First-principles data

formula; system; functional; remark; F 1s core-level binding energy (CLBE, from the surface's pre-adsorption vacuum level, aligned to one measured peak) [eV]
bare (-111) surface of monoclinic HfO2; "F atom (in F4Ta; bonded to Ta, and to Hf of the surface; F-Ta 2.13 Å, F-surface Hf 2.08 Å) of reacted TaF5 (split into F4Ta (on Hf and O) and F (on Hf)), 0.76 nm⁻² coverage"; r2SCAN ΔSCF on r2SCAN+rVV10 geometries; "its lab check passed, but had no case like this; other products may be lower"; 690.34
pristine GaAs (110) facet; F atom (bonded to 2 Ga of the surface) of reacted SF6 (split into F3S (with no bond to the surface) and 3 × F (on Ga)), 0.74 nm⁻² coverage; HSE06 ΔSCF on r2SCAN+rVV10 geometries; "its lab check passed, but had no case like this; other products may be lower"; 689.51
hydroxylated anatase TiO2(001), with 4.7 terminal OH per nm²; F atom (bonded to Cl) of intact adsorbed ClF3, coverage 0.78 per nm²; r2SCAN ΔSCF on r2SCAN+rVV10 geometries; "its lab check passed, but had no case like this; the real surface's full reconstruction is left out; partly dissociated, with a bond stretched by over 18%; less sure, as electrons probably drifted into a level that the hole pulls down"; 689.49
CH3/Si(111) (1 ML, atop); "F atom (in ClF, which has no bond to the surface; bonded to Cl) of reacted ClF3 (split into ClF (with no bond to the surface), CH3F (with CH3 from the slab, with no bond to the surface) and F (on Si)), 0.87 nm⁻² coverage"; r2SCAN ΔSCF on r2SCAN+rVV10 geometries; "other products may be lower; less sure, as electrons probably drifted into a level that the hole pulls down; a charge-transfer final state, so the main line may lie higher"; 688.84
hydroxylated α-Al2O3(0001) slab carrying 15.3 bridging OH groups per square nanometer of surface; "F atom (in a molecule with no bond to the surface; bonded to Cl; accepting 2 H bonds from O; one of 2 alike) of intact adsorbed ClF3, 0.73 nm⁻² coverage"; r2SCAN ΔSCF on r2SCAN+rVV10 geometries; "its lab check passed, but had no case like this; less sure, as electrons probably drifted into a level that the hole pulls down"; 689.36